tetragonal BeAg2SnS4 (space group I-42m), point defect Bi_Sn, on 1 of 4 sublattice sites | HSE06 hybrid DFT | calculated largest Eg near the Fermi energy 0.322 eV | calculated energy gap between occupied and unoccupied states 0.000 eV
monoclinic BiTeO4 (space group Cc), neutral point defect V_O (site 8 of 8), supercell size: 24 atoms | GW (G0W0@PBEsol) | calculated largest Eg near the Fermi energy 2.904 eV | calculated energy gap between occupied and unoccupied states 2.904 eV
orthorhombic ordered CuIn0.5Ga0.5O2 (space group Imm2), point defect P_O (site 4 of 4), on 1 of 16 sublattice sites | r2SCAN+rVV10 (remark: doubtful: the run may have ended in a false, metastable or unconverged electronic or spin state) | calculated largest Eg near the Fermi energy 0.578 eV
ordered Hf0.75Ti0.25SSe, point defect Nb_Hf (site 2 of 3) in a sheet, on 1 of 9 sublattice sites | HSE06 hybrid DFT (remark: doubtful) | calculated largest Eg near the Fermi energy 0.570 eV | net μ_spin per cell 1 Bohr magnetons | maximum atom-resolved spin moment 0.613 Bohr magnetons
tetragonal In2GaP2As (space group I-4m2) | HSE06 hybrid DFT | calculated largest Eg near the Fermi energy 1.189 eV | calculated energy gap between occupied and unoccupied states 1.189 eV
monoclinic ordered Mg0.5Cd0.5S0.25Te0.75 (space group C2), point defect As_Te (site 2 of 2), on 1 of 12 sublattice sites | GW (G0W0@r2SCAN) | calculated largest Eg near the Fermi energy 1.251 eV | calculated energy gap between occupied and unoccupied states 0.807 eV
orthorhombic ordered InP0.75As0.25 (space group Pmm2) | evGW0@r2SCAN | calculated largest Eg near the Fermi energy 0.841 eV | calculated energy gap between occupied and unoccupied states 0.841 eV
SiBiTe3, neutral point defect Si_Bi in a sheet, supercell size: 30 atoms | HISS | calculated largest Eg near the Fermi energy 0.884 eV | maximum atom-resolved spin moment 0.188 Bohr magnetons